Computed values

Compound & Space group & Functional & Density of states within about 0.2 eV of the Fermi level [states/eV per atom] & Largest spin moment on one atom [μB] & Largest orbital moment on one atom, in size [μB] & experiment \\
\hline
MnAl & Pm-3m, cubic & r2SCAN+SOC & 0.511 & 3.277 & 0.013 & MnAl (τ, P4/mmm): ordered moment 1.94 μB (for Mn) \\